Computed values

HSE06 run on RhSnS [P-1], Te replacing S, 1 in every 12 substituted (remark: doubtful: it includes the strain energy of another functional's geometry) finished: substitution energy E_sub = 0.63 eV
PET-OMat-S (machine-learned potential) run on MnCu2Zn6 [C2/m] (remark: not the ground state) finished: formation energy per atom = -0.03 eV atom⁻¹
HSE12s run on PtPd5Ag4 [P4/mmm], (110) surface, 3.9 Å film (remark: doubtful) finished: density of states within about 0.2 eV of the Fermi energy = 0.434 states/eV per atom
r²SCAN+rVV10 run on Ta2Se [P4/nmm], Na substituting for Ta (13-fold site), 1 in 16 finished: substitution energy E_sub = 0.58 eV